Crystal  Symmetry  Functional  Remark  Top optical phonon [cm-1]
ordered BiTe$_{0.5}$Se$_{0.5}$  R-3m  GGA-PBEsol  without LO-TO splitting  129